Simulation summary

As measured, unstrained AlP (F-43m) has a Debye temperature of 687 K (300 K). zinc-blende AlP (F-43m, #216) (+2.4% equibiaxial strain in (001)) was studied in DFT (PBEsol), where its v_L (polycrystal) equals 7.780 km s⁻¹, its polycrystalline shear wave velocity equals 4.439 km s⁻¹ and its Debye temperature from elastic constants equals 533.4 K.